Calculated properties

[PBEsol] ScCd₃ (P6₃/mmc, no. 194), r2SCAN-relaxed structure: average carrier speed at the Fermi level = 5.50 ×10⁵ m/s
[r2SCAN + SOC] Y₂Al₃Si₂ (C2/m, no. 12), r2SCAN-relaxed structure, b < c < a: average carrier speed at the Fermi level = 7.41 ×10⁵ m/s
[HSE06] CaPd5 (P6/mmm), r2SCAN structure: average carrier speed at the Fermi level = 5.98 ×10⁵ m/s
[r2SCAN + SOC] Zr₅AgIn₃ (P6₃/mcm, no. 193), r2SCAN-relaxed structure: average carrier speed at the Fermi level = 2.91 ×10⁵ m/s
[HSE06] ZrCo6Ge6 (P6/mmm), r2SCAN structure: average carrier speed at the Fermi level = 5.23 ×10⁵ m/s
[r²SCAN] HfOs₂ (P6₃/mmc, no. 194), r2SCAN-relaxed structure: average carrier speed at the Fermi level = 2.85 ×10⁵ m/s
[r2SCAN + SOC] LiMg₂Tl (Fm-3m, no. 225), r2SCAN-relaxed structure (remark: the lattice has imaginary phonons at 295 K in one or more functionals): average carrier speed at the Fermi level = 7.50 ×10⁵ m/s
[r2SCAN + SOC] LiIrSn₄ (I4/mcm, no. 140), r2SCAN-relaxed structure: average carrier speed at the Fermi level = 5.64 ×10⁵ m/s
[r²SCAN] ScNi₂In (Fm-3m, no. 225), r2SCAN-relaxed structure: average carrier speed at the Fermi level = 5.39 ×10⁵ m/s
[LAK] CaIrSn₂ (Cmcm, no. 63), structure optimized with r2SCAN, axes chosen so that b > c > a: average carrier speed at the Fermi level = 6.85 ×10⁵ m/s
[PBEsol] Mg₃In (R-3m, no. 166), r2SCAN-relaxed structure: average carrier speed at the Fermi level = 9.43 ×10⁵ m/s
[r²SCAN] SrPd2P2 (I4/mmm), r2SCAN structure: average carrier speed at the Fermi level = 6.88 ×10⁵ m/s
[r²SCAN] B2 LuCd, r2SCAN-relaxed structure: average carrier speed at the Fermi level = 6.46 ×10⁵ m/s
[LAK] V₃B₂ (P4/mbm, no. 127), r2SCAN-relaxed structure: average carrier speed at the Fermi level = 4.73 ×10⁵ m/s
[HSE06] Zr₂Rh (I4/mcm, no. 140), r2SCAN-relaxed structure (remark: the lattice has imaginary phonons at 295 K in one or more functionals): average carrier speed at the Fermi level = 3.44 ×10⁵ m/s
[HSE06] Mo2RuB2 (Pnnm), r2SCAN structure, axes c < a < b: average carrier speed at the Fermi level = 3.94 ×10⁵ m/s
[PBEsol] Y2CoGa8 (P4/mmm), r2SCAN structure: average carrier speed at the Fermi level = 7.25 ×10⁵ m/s
[r2SCAN + SOC] Pt₂CuAl (P4/mmm, no. 123), r2SCAN-relaxed structure: average carrier speed at the Fermi level = 7.21 ×10⁵ m/s
[HSE06] hexagonal Laves phase ZrOs₂, r2SCAN-relaxed structure: average carrier speed at the Fermi level = 3.27 ×10⁵ m/s
[r²SCAN] Zr3As2 (Pnma), r2SCAN structure, axes b < c < a: average carrier speed at the Fermi level = 2.82 ×10⁵ m/s
[PBEsol] YPtAl (Pnma, no. 62), geometry optimized at the r²SCAN level, axis convention b < a < c: average carrier speed at the Fermi level = 4.66 ×10⁵ m/s
[r2SCAN + SOC] Y₃PbC (Pm-3m, no. 221), r2SCAN-relaxed structure: average carrier speed at the Fermi level = 4.54 ×10⁵ m/s
[PBEsol] YPt₂Sn (P6₃/mmc, no. 194), r2SCAN-relaxed structure: average carrier speed at the Fermi level = 6.50 ×10⁵ m/s
[r²SCAN] SrAlSi (P-6m2, no. 187), r2SCAN-relaxed structure: average carrier speed at the Fermi level = 6.42 ×10⁵ m/s
[r2SCAN + SOC] NaCl-type SnSb, r2SCAN-relaxed structure (remark: without dispersion, so weakly bound layers or chains may lie too far apart): average carrier speed at the Fermi level = 15.1 ×10⁵ m/s
[r2SCAN + SOC] RhBi₃ (Pnma, no. 62), geometry optimized at the r²SCAN level, axis convention b < a < c (remark: without dispersion, so weakly bound layers or chains may lie too far apart): average carrier speed at the Fermi level = 3.88 ×10⁵ m/s
[r²SCAN] Nb3B3C (Cmcm), r2SCAN structure, axes c < a < b: average carrier speed at the Fermi level = 5.77 ×10⁵ m/s
[PBEsol] Na₅Sn₂ (R-3m, no. 166), r2SCAN-relaxed structure: average carrier speed at the Fermi level = 5.79 ×10⁵ m/s
[LAK] rock-salt LuBi, r2SCAN-relaxed structure (remark: without dispersion, so weakly bound layers or chains may lie too far apart): average carrier speed at the Fermi level = 7.53 ×10⁵ m/s
[r²SCAN] W₂B (I4/mcm, no. 140), r2SCAN-relaxed structure (remark: the lattice has imaginary phonons at 295 K in one or more functionals): average carrier speed at the Fermi level = 6.40 ×10⁵ m/s
[r2SCAN + SOC] YRhGe (Pnma, no. 62), geometry optimized at the r²SCAN level, axis convention b < a < c: average carrier speed at the Fermi level = 4.19 ×10⁵ m/s
[LAK] LaRu₂Al₂B (P4/mmm, no. 123), r2SCAN-relaxed structure: average carrier speed at the Fermi level = 4.67 ×10⁵ m/s